Q: What does r²SCAN+rVV10 give for calcium yttrium selenide (Ca5Y3Se8) (R-3m)?
A: The mean Bader basin volume (Ca) is 13.6 Å³, the mean Bader basin volume (Y) is 16.1 Å³ and the mean Bader basin volume (Se) is 34.8 Å³.

Q: What does r2SCAN give for HfZrSi2 (P21/m)?
A: The resistivity times mean free path along worst axis is 34.9 ×10⁻¹⁶ Ω m².

Task: estimate the r2SCAN result for lanthanum magnesium iridium germanide (La2MgIr3Ge4) (P-4m2).
Answer: width of hyperbolic range 0.00 eV and mean interband ε2 from 800 to 2500 nm 37

Task: estimate the r²SCAN+U result for trinickel tellurate (Ni3TeO6) (P21/c).
Answer: bulk over shear modulus 1.85, longitudinal sound speed 6.56 km/s, transverse sound speed 3.68 km/s, mean sound speed 4.10 km/s, Debye temperature 560 K and minimum lattice thermal conductivity 1.6 W/(m K)